Simulation summary

formula & space group & functional & result \\
\hline
MgNi$_2$O$_4$ & Cm, monoclinic & r2SCAN+U & theoretical E$_{gap}$ 0.2 eV \\
Y$_3$Co$_8$Ni & R$\bar{3}$m, rhombohedral & r2SCAN & density of electronic states at ε$_F$ 0.83 per eV per atom \\
neodymium iron borate & R32, rhombohedral & r2SCAN+U & effective mass of electrons in the (001) plane 35 m0; m$_e$* along c 42 m0 \\
K4Tl2S5 & P-1 & r2SCAN+rVV10 & mean atoms-in-molecules (AIM) basin volume for K 22.4 Å3; mean atoms-in-molecules (AIM) basin volume for Tl 24.0 Å3; mean atoms-in-molecules (AIM) basin volume for S 36.9 Å3 \\
Li4ScCrO6 & C2 & r2SCAN+U & shortest Cr–O distance 1.81 Å; shortest Li–O distance 2.01 Å; shortest Sc–O distance 2.05 Å \\
Sc2Fe3Ge & P63/mmc & r2SCAN & rigidity modulus 83.9 GPa; tensile modulus 204 GPa; Poisson ratio (ν) 0.22; ρ 6.11 g/cm³; bulk modulus of elasticity 121 GPa; universal anisotropy index (5G_V/G$_R$ + K$_V$/K$_R$ − 6) 0.09 \\
Mg$_2$Ir$_2$Ga & Immm, orthorhombic & r2SCAN & cell volume per atom 17 Å^3/atom \\
Cr$_3$Fe$_2$Si$_2$ & R3m, rhombohedral & r2SCAN & shortest Fe–Si distance 2.39 Å; closest Cr–Cr contact distance 2.42 Å \\